Simulation summary

Cu<sub>2</sub>ZnGe [Fm-3m, #225] / r²SCAN / Fermi velocity (RMS average) 9.27 10⁵ m/s / plasma frequency ω<sub>p</sub> along a 7.12 eV / ħω_p,b 7.12 eV / plasma energy along the c direction 7.12 eV
LiCu<sub>12</sub>Al<sub>16</sub> [I-43m, #217] / r²SCAN / Fermi velocity (RMS average) 6.71 10⁵ m/s / plasma frequency ω<sub>p</sub> along a 4.78 eV / ħω_p,b 4.78 eV / plasma energy along the c direction 4.78 eV
HfNbC2 [R-3m] / r²SCAN / Fermi velocity (RMS average) 7.11 10⁵ m/s / plasma frequency ω<sub>p</sub> along a 5.75 eV / ħω_p,b 5.75 eV / plasma energy along the c direction 6.03 eV
Sn<sub>3</sub>Te<sub>4</sub> [R-3m, #166] / r²SCAN / Fermi velocity (RMS average) 5.35 10⁵ m/s / plasma frequency ω<sub>p</sub> along a 3.28 eV / ħω_p,b 3.28 eV / plasma energy along the c direction 4.01 eV